Ti2CoRuPt2Al2 [C222] was studied in hybrid DFT (HSE06), where its formation energy equals -1.06 eV/atom. Within r2SCAN+D3(BJ), Re3S5Te [Cm] is found to have a formation energy of -0.37 eV/atom. Within r2SCAN+D3(BJ), Ca2InO3Cl [P4/nmm] is found to have a formation energy of -2.56 eV/atom. Within AM05, ordered Hf0.5Ti0.5Ni3 [P-6m2] is found to have a formation energy of -0.51 eV/atom. Within SevenNet-0 (machine-learned potential), La2Al3Ge [Pmm2] is found to have a formation energy of -0.62 eV/atom. HfPdCuGa2 [I-4m2] was studied in BEEF-vdW, where its formation energy equals -0.30 eV/atom. CdHgO2 [I-42d] was studied in DFT (r2SCAN), where its formation energy equals -0.69 eV/atom. Ca3PbF8 [Pm-3m] was studied in DFT (PBEsol), where its formation energy equals -3.53 eV/atom.